Simulation summary

We ran r²SCAN on Mn5 Ni3 O12 (Im-3) and found that its theoretical lowest unoccupied minus highest occupied band energy on the Brillouin-zone sampling grid (can exceed the band gap, 0 if smaller than 0.1 eV) is 0.00 eV. We ran GGA-PBE on Ga1 Mn1 Ni3 Si1 (Pmma) and found that its theoretical lowest unoccupied minus highest occupied band energy on the Brillouin-zone sampling grid (can exceed the band gap, 0 if smaller than 0.1 eV) is 0.00 eV. When Cr1 O7 Sr3 Ta1 (I4mm) is calculated with PBE+U, the theoretical lowest unoccupied minus highest occupied band energy on the Brillouin-zone sampling grid (can exceed the band gap, 0 if smaller than 0.1 eV) is 0.53 eV. When La1 Mn9 Si2 (I41/amd) is calculated with GGA-PBE, the theoretical lowest unoccupied minus highest occupied band energy on the Brillouin-zone sampling grid (can exceed the band gap, 0 if smaller than 0.1 eV) is 0.00 eV. When Co1 F6 Ni1 Rb1 (Imma) is calculated with PBE+U, the theoretical lowest unoccupied minus highest occupied band energy on the Brillouin-zone sampling grid (can exceed the band gap, 0 if smaller than 0.1 eV) is 1.34 eV. When BiNiPbO5 (C2/m) is calculated with r²SCAN, the theoretical lowest unoccupied minus highest occupied band energy on the Brillouin-zone sampling grid (can exceed the band gap, 0 if smaller than 0.1 eV) is 0.00 eV. When Fe2 Gd8 Hg3 Ho4 (I4/mmm) is calculated with PBE+U (remark: 4f levels left out), the theoretical lowest unoccupied minus highest occupied band energy on the Brillouin-zone sampling grid (can exceed the band gap, 0 if smaller than 0.1 eV) is 0.00 eV. When B2 Ni13 Pr3 (P6/mmm) is calculated with GGA-PBE (remark: 4f levels left out), the theoretical lowest unoccupied minus highest occupied band energy on the Brillouin-zone sampling grid (can exceed the band gap, 0 if smaller than 0.1 eV) is 0.00 eV. We ran GGA-PBE on Ho12 Li1 Mn6 (Im-3) (remark: 4f levels left out) and found that its theoretical lowest unoccupied minus highest occupied band energy on the Brillouin-zone sampling grid (can exceed the band gap, 0 if smaller than 0.1 eV) is 0.00 eV. We ran r²SCAN on SmV4Ni3O12 (C2/m) (remark: 4f levels left out) and found that its theoretical lowest unoccupied minus highest occupied band energy on the Brillouin-zone sampling grid (can exceed the band gap, 0 if smaller than 0.1 eV) is 0.00 eV. When Mn2 Na2 Nb4 O13 (C2/m) is calculated with PBE+U, the theoretical lowest unoccupied minus highest occupied band energy on the Brillouin-zone sampling grid (can exceed the band gap, 0 if smaller than 0.1 eV) is 1.70 eV. We ran r²SCAN on F4 Fe1 O2 V1 (P31) and found that its theoretical lowest unoccupied minus highest occupied band energy on the Brillouin-zone sampling grid (can exceed the band gap, 0 if smaller than 0.1 eV) is 1.28 eV. We ran GGA-PBE on Co2 La1 Zn1 (P63/mmc) and found that its theoretical lowest unoccupied minus highest occupied band energy on the Brillouin-zone sampling grid (can exceed the band gap, 0 if smaller than 0.1 eV) is 0.00 eV. We ran GGA-PBE on Ca5 Ni2 Sb6 (Pbam) and found that its theoretical lowest unoccupied minus highest occupied band energy on the Brillouin-zone sampling grid (can exceed the band gap, 0 if smaller than 0.1 eV) is 0.00 eV. We ran PBE+U on Co1 Cr1 F6 Na1 (P42nm) and found that its theoretical lowest unoccupied minus highest occupied band energy on the Brillouin-zone sampling grid (can exceed the band gap, 0 if smaller than 0.1 eV) is 3.34 eV. We ran GGA-PBE on Co6AuGe4 (R-3m) and found that its theoretical lowest unoccupied minus highest occupied band energy on the Brillouin-zone sampling grid (can exceed the band gap, 0 if smaller than 0.1 eV) is 0.00 eV. When Cs1 F6 Ni1 V1 (Imma) is calculated with PBE+U, the theoretical lowest unoccupied minus highest occupied band energy on the Brillouin-zone sampling grid (can exceed the band gap, 0 if smaller than 0.1 eV) is 2.40 eV. When Al12 Eu1 Tl16 (I-43m) is calculated with PBE+U, the theoretical lowest unoccupied minus highest occupied band energy on the Brillouin-zone sampling grid (can exceed the band gap, 0 if smaller than 0.1 eV) is 0.00 eV. When Al8 Er1 Ni2 Tb1 (Cmmm) is calculated with GGA-PBE (remark: 4f levels left out), the theoretical lowest unoccupied minus highest occupied band energy on the Brillouin-zone sampling grid (can exceed the band gap, 0 if smaller than 0.1 eV) is 0.00 eV. When RbSi3VO9 (P-6c2) is calculated with r²SCAN, the theoretical lowest unoccupied minus highest occupied band energy on the Brillouin-zone sampling grid (can exceed the band gap, 0 if smaller than 0.1 eV) is 1.64 eV. When B3 C1 Cr1 Lu1 (Pbam) is calculated with GGA-PBE, the theoretical lowest unoccupied minus highest occupied band energy on the Brillouin-zone sampling grid (can exceed the band gap, 0 if smaller than 0.1 eV) is 0.00 eV. We ran r²SCAN on Cr3 Fe1 Mn2 O8 (R-3m) and found that its theoretical lowest unoccupied minus highest occupied band energy on the Brillouin-zone sampling grid (can exceed the band gap, 0 if smaller than 0.1 eV) is 1.01 eV. We ran GGA-PBE on Fe5 La1 Sn1 (P63/mmc) and found that its theoretical lowest unoccupied minus highest occupied band energy on the Brillouin-zone sampling grid (can exceed the band gap, 0 if smaller than 0.1 eV) is 0.00 eV. We ran GGA-PBE on Cd4 Mn2 Sc5 (Pbam) and found that its theoretical lowest unoccupied minus highest occupied band energy on the Brillouin-zone sampling grid (can exceed the band gap, 0 if smaller than 0.1 eV) is 0.00 eV.